Calculated properties

[PBEsol] TaGe2Sb (space group R3m), (11-20) surface, 7.3 Å film: workfunction = 4.65 eV
[HSE06+D4] LuInAsCl, neutral In-on-Lu antisite in a sheet, 36-atom cell: conduction band minimum below the vacuum level = 4.42 eV
[optB88-vdW] HfSn2S5Se (space group P3m1), neutral Hf-on-Sn antisite (next to 6 S), 36-atom cell: calculated widest gap in the density of states around EF = 0.233 eV, calculated electronic gap between occupied and empty levels = 0.233 eV
[MACE-MPA-0 (machine-learned potential)] Al4GaP4As (space group Cm): bulk modulus B = 92 GPa
[PBE] CuPt-type GaInAs2, (11-20) facet, 4.2 Å film: mean nearest-neighbor separation = 2.495 Å, geometric slab thickness excluding atomic radii = 2.824 Å, shortest interatomic distance = 2.442 Å
[PBE+D3(BJ)] GaInSSe (space group R3m): hole effective mass (harmonic mean over directions) = 0.283 mₑ, GH = 18.34 GPa, polycrystalline Young's modulus (Hill) = 45.63 GPa, C11 = 79.88 GPa, C12 = 23.03 GPa
[optB88-vdW] ZrHfN2 (space group P-6m2), (11-20) facet, 6.3 Å film: near-Fermi-level density of states (DOS, window half-width ≈ 0.2 eV) = 0.549 states/eV per atom
[LDA (VWN)] TiHfS2Se2 (space group P2/m): near-Fermi-level density of states (DOS, window half-width ≈ 0.2 eV) = 0.178 states/eV per atom
[r2SCAN] Nb5TaN6 (space group P-6m2), Ti dopant on a Nb site (site 2 of 3), 6.67% Ti: a-axis lattice constant = 2.947 Å, c-axis length = 17.21 Å, average bond length at the dopant site (6 nearest neighbors) = 2.218 Å, change in cell volume per atom = -0.574 %
[PBEsol] YLaCl6 (space group P-6), neutral Li interstitial, 24-atom cell: maximum host-atom displacement = 0.150 Å
[r2SCAN] TaNbCo6 (space group P-6m2), neutral Co vacancy (site 2 of 2), 24-atom cell: near-Fermi-level density of states (DOS, window half-width ≈ 0.4 eV) = 0.962 states/eV per atom
[PBE] Hf3WAl2C2 (space group P3m1), Si substituting for C (next to 3 Hf and 3 W), 1 in 8 (remark: doubtful: it includes the strain energy of another functional's geometry): energy of substitution = 2.58 eV
[r2SCAN] BaCuZnAs2 (space group I-4m2), Cs substituting for Ba, 1 in 5: near-Fermi-level density of states (DOS, window half-width ≈ 0.4 eV) = 0.447 states/eV per atom
[PBEsol] IrRu (space group P-6m2), Fe dopant on a Ru site, 5.56% Fe: a-axis lattice constant = 2.705 Å, c-axis length = 4.310 Å, average bond length at the dopant site (12 nearest neighbors) = 2.676 Å, change in cell volume per atom = -0.368 %
[SevenNet-0 (machine-learned potential)] CaBaF2Cl2 (space group P4mm), Se dopant on a F site, 1 in 8 (remark: doubtful): energy of substitution = 5.06 eV
[HSE06@PBE] LiAlF4, (110) film, about 9 Å thick: calculated minimum direct energy gap = 8.979 eV
[PBEsol] AlInScN3 (space group Imm2), (010) facet, 6.7 Å film: valence band maximum below the vacuum level = 4.43 eV
[PBEsol] rock-salt ScSb (space group Fm-3m), (001) surface, 11.5 Å film: near-Fermi-level density of states (DOS, window half-width ≈ 0.2 eV) = 0.196 states/eV per atom
[PBE+D3(BJ)] GaInSe2 (space group R3m): hole effective mass (harmonic mean over directions) = 0.129 mₑ, GH = 17.74 GPa, polycrystalline Young's modulus (Hill) = 44.32 GPa, C11 = 76.81 GPa, C12 = 22.40 GPa
[PBEsol] rock-salt YN (space group Fm-3m), (001) facet, 14.6 Å film (remark: doubtful: the gap is so narrow that the bands may be crossed or inverted): calculated band-gap energy = 0.08 eV [lab value: bulk YN (Fm-3m): band gap = 1.5 eV]
[PBEsol] PdFe (space group R-3m), (11-20) facet, 6.7 Å film: near-Fermi-level density of states (DOS, window half-width ≈ 0.2 eV) = 0.921 states/eV per atom, electron spin polarization in an energy window around EF = -62.96 %
[LDA] SnGe4Si7 (space group P1): calculated widest gap in the density of states around EF = 0.200 eV, calculated electronic gap between occupied and empty levels = 0.200 eV
[LDA] WS2, neutral missing S atom in a sheet, 36-atom cell: valence band maximum below the vacuum level = 6.04 eV
[PBE] Nb2CN (space group P3m1), (11-20) facet, 8.3 Å film: γ_surf = 1.43 J/m^2